r2SCAN with semicore states run on a-InGaZnO₄ obtained at a quenching rate of 270 K ps⁻¹, In atom (bonded to 6 O at 2.12 to 2.38 Å), melt-quench model no. 6, without defects (remark: such values missed their lab check, which had only other elements; a learned potential made the glass) finished: quadrupole coupling constant C_Q of ¹¹⁵In = -231 MHz